When the (11-20) surface of PdCo2NiGe2 in P3m1 (8.0 Å film) is calculated with SevenNet-0 (machine-learned potential), the surface energy is 1.13 J/m2.
We ran HISS on substitutional Br on the Se site in a sheet of ZnSnSSe (25% Br doping) (remark: doubtful) and found that its calculated widest gap near the Fermi level is 0.780 eV.
When Co$_{4}$Rh$_{3}$Ru$_{5}$Mo$_{4}$ in Fmm2 is calculated with r²SCAN, the calculated band gap is 0.00 eV.
When the (110) face of Pd$_{4}$MnTi$_{3}$ in P4/mmm (8.7 Å thick film) is calculated with PBEsol, the density of states within about 0.2 eV of the Fermi level is 0.978 states/eV per atom.
When ZrHfSe$_{4}$I$_{4}$ in P1 is calculated with DSH, the calculated band gap is 2.36 eV.
We ran PET-MAD-S 1.6+D3(BJ) (machine-learned potential) on Bi$_{2}$PoSe$_{2}$ in R3m and found that its bulk modulus is 35 GPa.
We ran PBEsol on the (110) face of Cu$_{4}$Y$_{3}$Si$_{2}$ in C2/m (7.6 Å thick film) and found that its surface energy is 1.70 J/m2.
When the (10-10) surface of La2Rh3Ge in P63/mmc (4.9 Å film) is calculated with PBEsol, the work function is 2.94 eV.
When substitutional Mo on the Si site in naquite (FeSi) (sublattice concentration 1/16) is calculated with MS0, the calculated gap between filled and empty levels is 0.000 eV.
When the (110) face of AlCr in Imma (6.1 Å thick film) is calculated with PBEsol (remark: doubtful), the calculated band gap is 0.00 eV.
When the (100) face of Sn$_{2}$BeMgAs$_{4}$ in I$\bar{4}$ (5.8 Å thick film) is calculated with r2SCAN+D3(BJ), the ionization potential is 4.86 eV.
When neutral antisite Cu on the Sc sublattice (site 1 of 4) in Cu$_{2}$PdSc$_{8}$ in C2/m (33-atom supercell) is calculated with r²SCAN, the mean outward shift of the defect site's first shell of neighbours is -0.063 Å and the largest shift of a host atom is 0.225 Å.
When a neutral Cu vacancy defect in Al$_{6}$CuTa in P4/mmm (32-atom supercell) is calculated with PBEsol, the density of states within about 0.4 eV of the Fermi level is 0.508 states/eV per atom.
When neutral antisite Nb on the Mg sublattice in Ir$_{3}$Nb$_{2}$Mg in P4/mmm (pure-element reservoirs, 24-atom supercell) is calculated with r²SCAN, the formation energy is -0.27 eV.
When Pt$_{2}$Nb in Fmmm is calculated with HSE06, the calculated band gap is 0.00 eV.
We ran HSE06 on the (001) face of TaVO$_{4}$ in P2$_{1}$/c (7.5 Å thick film) and found that its surface energy is 1.49 J/m2.
We ran r²SCAN on ZnMn$_{3}$C$_{2}$ in P6$_{3}$/mmc and found that its density of states within about 0.4 eV of the Fermi level is 0.421 states/eV per atom, its spin polarisation near the Fermi level is -27.54 % and its largest spin moment on one atom is 2.712 μB.
When substitutional Al on the Ta site in theta-TaN in P$\bar{6}$m2 (sublattice concentration 1/18) is calculated with HSE06, the density of states within about 0.4 eV of the Fermi level is 0.174 states/eV per atom.
We ran r2SCAN+SOC on a two-dimensional crystal of Hf$_{2}$STe$_{3}$ in C2/m (number of layers: 2) and found that its work function is 4.78 eV.
When a neutral Cl vacancy defect in InCaClBr$_{2}$ in Cmcm (30-atom supercell) is calculated with r2SCAN+rVV10, the calculated widest gap near the Fermi level is 1.857 eV and the calculated gap between filled and empty levels is 0.825 eV.
When neutral interstitial Al in AlAg$_{12}$Mg$_{3}$ in P4/mmm (32-atom supercell) is calculated with BLYP (remark: doubtful), the density of states within about 0.4 eV of the Fermi level is 0.310 states/eV per atom.
When substitutional Pb on the In site (site 1 of 2) in In$_{3}$Ca$_{2}$ in Fdd2 (sublattice concentration 1/18) is calculated with PBEsol, the density of states within about 0.4 eV of the Fermi level is 0.465 states/eV per atom.
When substitutional As on the C site in Y$_{2}$CS in P6$_{3}$/mmc (sublattice concentration 1/8) is calculated with GAM (remark: doubtful: it includes the strain energy of another functional's geometry), the substitution energy is -1.42 eV.
We ran PET-OMat-S (machine-learned potential) on ScIr2Co in C2/m and found that its shear modulus (Hill average) is 90.23 GPa, its Young's modulus (Hill average) is 237.1 GPa, its elastic constant C11 is 282.6 GPa, its elastic constant C12 is 168.2 GPa, its elastic constant C13 is 181.7 GPa and its elastic constant C33 is 279.9 GPa.